{"compound": "V_O near the a-ZrO2/a-Al2O3 interface", "system": "3.1 Å from interface 2 in a-Al2O3, coordinated by 3 Al", "method": "HSE06", "remark": "one site in one model; a metastable level; the defect moves or rebonds away from this site; not converged with the cell's size; a lower structure may be missing; this method missed its lab check; includes rebonding", "vertical charge transition level above the VBM of amorphous ZrO2 (charge +1 → +2) [eV]": 1.69, "mass-weighted atomic displacement on charge capture or emission, ΔQ (+2/+1) [amu^½ Å]": 10.1}